- RbCdCl2Br (P4/mmm): HSE06 hybrid DFT K0 31 GPa
- Sr3Zn2Sn2 (Immm): SevenNet-0 (machine-learned potential) K0 33 GPa
- NiAgSn6 (P3): PET-OMat-S (machine-learned potential) K0 52 GPa
- NiAuAgSn2 (P3m1): GGA-PBEsol K0 104 GPa
- Sr4Ru2CoNiSi4 (Aem2): MACE-MPA-0 (machine-learned potential) K0 33 GPa
- BiTeF (P63mc): r2SCAN+D3(BJ) K0 34 GPa
- InAl4N2As3 (I-4m2): HSE06 hybrid DFT K0 100 GPa
- Tl2YBiS4 (P2/m), using the K2YBiS4 cell parameters: GGA-PBEsol K0 49 GPa
- Li7Sn (P-1): GGA-PBEsol K0 20 GPa
- NiPd3 (Cmmm): HSE06 hybrid DFT K0 166 GPa
- NiCd8 (I4/mmm): MACE-MPA-0 (machine-learned potential) K0 54 GPa
- CaSe2 (C2/c): r2SCAN meta-GGA K0 43 GPa
- SrLa2HfO6 (R-3): HSE06 hybrid DFT K0 101 GPa
- B2AsN (P-4m2): r2SCAN meta-GGA K0 216 GPa
- Ga2Al4AsBi5 (P3m1): GAM K0 34 GPa
- SrMgPd4Sn2 (R-3m): SevenNet-l3i5 (machine-learned potential) K0 73 GPa
- AuLiS (Cmcm): GGA-PBEsol K0 27 GPa
- Pt (Fm-3m): GGA-PBEsol K0 285 GPa [expt.: bulk modulus = 276 GPa (fcc)]
- Fe5Pt6Ni (Cmmm): EAM (force field) K0 212 GPa
- Fe2Pt3Pd7 (C2/m): SevenNet-l3i5 (machine-learned potential) K0 182 GPa
- V4CoNi3Si4 (Pmm2): GGA-PBEsol K0 186 GPa
- Hf2NbGa2 (P4/mbm): PET-OMat-S (machine-learned potential) K0 131 GPa
- MgIn2HfO6 (R-3): r2SCAN meta-GGA (remark: doubtful: the cells may differ in a second way, such as a distortion that only some of them made, so their differences needn't come from the stated change) K0 143 GPa
- Sr2BiSbO6 (C2/m): SevenNet-l3i5 (machine-learned potential) K0 123 GPa
- V6RhGa (Pm-3): PET-OMAD-S (machine-learned potential) K0 188 GPa
- Nb4ZnSnC2 (P-6m2): PET-OMat-S (machine-learned potential) K0 148 GPa
- Fe2Au6Ag (C2/m): EAM (force field) K0 173 GPa
- MoAu5 (P2/m): SevenNet-l3i5 (machine-learned potential) K0 140 GPa
- CaLaCo4Ge4 (P4/mmm): GGA-PBEsol K0 116 GPa
- NiPd3Au3Al (C222): SevenNet-0 (machine-learned potential) (remark: doubtful: it relaxed to a cell whose proportions differ from the given one's by over 8%) K0 154 GPa
- Mg2GeO4 (C2/m): rigid-ion Morse (force field) K0 144 GPa [expt.: Mg2GeO4 (olivine, Pnma): bulk modulus = 120 GPa (single crystal, 298 K, adiabatic)]
- Ca3Ag2Sn (P4/mmm), using the Ca3Ag2Ga cell parameters: HSE06 hybrid DFT K0 44 GPa